Calculated properties

Crystal	Space group	System	Theory	Remark	E<sub>a</sub>(D<sub>f</sub>.u., ∥ c, 300 °C) for net transport of whole formula units, non-tracer [eV]	Common logarithm of the c-axis net-transport diffusivity (not the tracer value) of whole formula units in cm²/s at 100 °C	Common logarithm of the c-axis net-transport diffusivity (not the tracer value) of whole formula units in cm²/s at 300 °C	Common logarithm of the c-axis net-transport diffusivity (not the tracer value) of whole formula units in cm²/s at 400 °C
Al3Hf	I4/mmm	0.2 at.% excess Al, D022 structure	PBEsol + transition-state theory with r2SCAN vibrations	the same calculation in r2SCAN missed its lab check on diffusion in compounds; a lower path may exist	4.71	-64.8	-42.6	-36.5